Simulation summary

* aqueous reaction of HF with the Si model cluster SiF3-SiF3 that cleaves its Si–Si bond, associative attack at 1 molar etchant, with 3 more water molecules included explicitly: PBE0-D3(BJ)/SMD//B3LYP-D4 (remark: this method missed its lab check; the change with temperature is unreliable; rough, as its top isn't a saddle) log10 of the per-bond transition state theory rate in s⁻¹ at 80 °C in 1 M etchant 1.9
* wet-chemical oxidation by H2O2 with added F⁻ of the Si-C bond of Si(OH)F2-CH2SiH3, a molecular cluster representing SiC or SiCO, in water, +3 explicit H2O, [preassociated etchant] = 1 M, stepwise oxidation: ωB97M-V/C-PCM//B3LYP-D4 (remark: this method missed its lab check; the change with temperature is unreliable; probably too high, as this functional overestimates saddles with a long O-O bond) log10 of the Eyring rate constant per bond (s⁻¹) at 80 °C and 1 M preassociated etchant -6.8
* the aqueous cleavage of the Al-O bond of Al(OH)F(H2O)-OAl(OH)2(H2O) (a cluster model of Al2O3) by HCl, 3 further explicit waters, etchant at 1 mol/L, its parts already together, a path on which the metal first binds the new group: r2SCAN-D4/SMD//B3LYP-D4 (remark: this method missed its lab check; the change with temperature is unreliable; the metal has fewer neighbors than in many solids, so may react far more easily than its film; the metal may hold too few waters; ωB97M-V's barriers on metals are below measured ones; forms with a further bridge, which can be much lower, were left out) log10 of the Eyring rate constant per bond (s⁻¹) at 80 °C and 1 M preassociated etchant 3.1
* HF2⁻ attack on a Ge(SiH3)(OH)F-SiH3 cluster representing SiGe with Ge–Si bond rupture in aqueous medium, associative attack at 1 molar etchant, with 3 more water molecules included explicitly: LC-ωPBE-D3(BJ)/SMD//B3LYP-D4 (remark: this method missed its lab check; the change with temperature is unreliable; ωB97M-V's barriers for Ge and SiGe are far above those from measured etch rates) log10 of the per-bond transition state theory rate in s⁻¹ at 80 °C in 1 M etchant -11.9
* aqueous cleavage of the B-O bond of B(OH)F-OSi(OH)3 (a cluster model of borosilicate glass) by two HF, 3 extra explicit H2O, [preassociated etchant] = 1 M, associative mechanism: ωB97M-V/C-PCM//B3LYP-D4 (remark: this method missed its lab check; the change with temperature is unreliable; rough, as its top isn't a saddle; a lower path may exist) log10 of the Eyring rate constant per bond (s⁻¹) at 80 °C and 1 M preassociated etchant 3.9
* Si–N bond-breaking reaction between H2F3⁻ and a cluster mimicking silicon nitride (Si(NHSiH3)2(NH2)-NHSiH3) under aqueous conditions, associative attack at 1 molar etchant, with 3 more water molecules included explicitly: r2SCAN-D4/SMD//B3LYP-D4 (remark: this method missed its lab check; the change with temperature is unreliable; probably overstates the barrier, as another protonated group would leave first; ωB97M-V's Si-N barriers are far below those from measured etch rates) log10 of the per-bond transition state theory rate in s⁻¹ at 80 °C in 1 M etchant 7.3
* acid hydrolysis of the Si–N bond in the silicon nitride cluster model SiF3-N(SiH3)2 by H3O⁺ in aqueous solution, associative attack at 1 molar etchant, with 2 more water molecules included explicitly: ωB97M-V/C-PCM//B3LYP-D4 (remark: this method missed its lab check; the change with temperature is unreliable; ωB97M-V's Si-N barriers are far below those from measured etch rates) log10 of the per-bond transition state theory rate in s⁻¹ at 80 °C in 1 M etchant -1.0, log10 of the per-bond transition state theory rate in s⁻¹ at 160 °C in 1 M etchant -0.3
* Ge–Si bond cleavage in Ge(SiH3)(OH)F-SiH3 (a cluster model of SiGe) by HF in aqueous solution, associative attack at 1 molar etchant, with 3 more water molecules included explicitly: r2SCAN-D4/SMD//B3LYP-D4 (remark: this method missed its lab check; the change with temperature is unreliable; ωB97M-V's barriers for Ge and SiGe are far above those from measured etch rates) log10 of the per-bond transition state theory rate in s⁻¹ at 80 °C in 1 M etchant -11.0